Computed values

When the reaction Rh(MeCp)* → Rh* + (MeCp)* on Rh(100) is calculated with r2SCAN+rVV10//rev-vdW-DF2 (remark: the same calculation in rev-vdW-DF2 missed its lab check; a ligand is bound by another atom than usual; an adsorbate's ring lies on the surface, and has nearly left its metal), the transition-state energy relative to the adsorbed reactant is 0.20 eV.
We ran optB88-vdW//rev-vdW-DF2 on the reaction Ni(dmap)2* → Ni(CH3N(CH3)CH2C(CH3)O)(dmap)* + H* on Al/Ni-terminated NiAl(110) precovered with 2.4 CH3 per nm² (1.64 nm² cell, dmap: 1-dimethylamino-2-propoxide) (remark: the same calculation in rev-vdW-DF2 missed its lab check on clean surfaces' barriers) and found that its transition-state energy relative to the adsorbed reactant is 1.43 eV and its transition-state destabilisation relative to the clean surface, both energies referenced to the gas (positive = less stable) is 0.18 eV.
When the reaction HfCp(NH)* → Hf(NH)* + (Cp)* on Hf/N-terminated HfN(100) is calculated with r2SCAN+rVV10//rev-vdW-DF2 (remark: the same calculation in rev-vdW-DF2 missed its lab check), the transition-state energy relative to the adsorbed reactant is 1.70 eV.
We ran r2SCAN+rVV10//rev-vdW-DF2 on the reaction Al(CH3)(Cp)* → Al(Cp)* + CH3* on Al-terminated D023-ZrAl3(110) (remark: the same calculation in rev-vdW-DF2 missed its lab check) and found that its transition-state energy relative to the adsorbed reactant is 0.05 eV.
We ran RPBE//rev-vdW-DF2 on the reaction AlH(CH3)2* → AlH(CH3)* + CH3* on Al-terminated RuAl(100) precovered with 2.5 (EtCp) per nm² (periodic surface cell of 1.61 square nanometres) (remark: the layer rearranges into a higher form than its reference, and a lower one may exist; the barrier may be too high, as the path starts above the reactants' lowest state; the search may have missed a lower arrangement of the layer; the barrier may be too low, as DFT didn't follow the whole path; the reactant is unbound in this method, so this means little) and found that its transition-state energy relative to the adsorbed reactant is 1.89 eV.
When the reaction SiClF3* → SiClF2* + F* on Si-terminated HfSi(210) (axes b < c < a) is calculated with rev-vdW-DF2 (remark: this method missed its lab check; DFT didn't follow the whole path), the transition-state energy relative to the adsorbed reactant is 0.26 eV and the ETS relative to the gas-phase reactant is -0.18 eV.
When CH3CH2CHC* → CH3CHCHC* + H* on Al/Cu-terminated η2-CuAl(001) (axes b < c < a) is calculated with RPBE//rev-vdW-DF2, the transition-state energy relative to the adsorbed reactant is 1.23 eV.
We ran optB88-vdW//rev-vdW-DF2 on the reaction Si2H6* → 2 SiH3* on Co/Si-terminated CoSi(100) precovered with 1.3 iPr-amd per nm² (1.56 nm² cell, iPr-amd: N,N'-diisopropylacetamidinate) (remark: the same calculation in rev-vdW-DF2 missed its lab check on clean surfaces' barriers; it may split as it lands; the barrier may be too high, as the path starts above the reactants' lowest state) and found that its transition-state energy relative to the adsorbed reactant is 1.17 eV.
We ran RPBE//rev-vdW-DF2 on the reaction Al(N(CH3)2)3* → Al(N(CH3)2)2* + N(CH3)2* on Al/Sc-terminated Al3Sc(111) precovered with 10.3 Sc per nm² (periodic surface cell of 2.03 square nanometres) (remark: the surface itself rearranges) and found that its transition-state energy relative to the adsorbed reactant is 0.07 eV, its ETS relative to the gas-phase reactant is -2.39 eV and its transition-state destabilisation relative to the clean surface, both energies referenced to the gas (positive = less stable) is -2.63 eV.
We ran optB88-vdW//rev-vdW-DF2 on the reaction MoO2(acac)2* → MoO(acac)2* + O* on Mo(321) (acac: acetylacetonate) (remark: the same calculation in rev-vdW-DF2 missed its lab check; the barrier may be far too high, as the path may not begin at the reactant's lowest pose) and found that its transition-state energy relative to the adsorbed reactant is 0.64 eV and its ETS relative to the gas-phase reactant is -6.33 eV.
We ran r2SCAN+rVV10//rev-vdW-DF2 on the reaction Ir(EtCp)(chd)* → Ir(cyclo[C(CHCH3)CHCHCHCH])(chd)* + H* on Ir(211) precovered with 7.7 CO per nm² (1.82 nm² cell, chd: 1,3-cyclohexadiene) (remark: the same calculation in rev-vdW-DF2 missed its lab check on clean surfaces' barriers; an adsorbate's ring lies on the surface, and has nearly left its metal; the barrier may be far too high, as the path may not begin at the reactant's lowest pose) and found that its transition-state energy relative to the adsorbed reactant is 1.26 eV.
We ran RPBE//rev-vdW-DF2 on the reaction NiCp2* → Ni(Cp)* + (Cp)* on Al-terminated Ni2Al3(10-11) (remark: DFT didn't follow the whole path; the saddle is mainly another motion than the bond's breaking) and found that its transition-state energy relative to the adsorbed reactant is 1.35 eV and its ETS relative to the gas-phase reactant is 0.51 eV.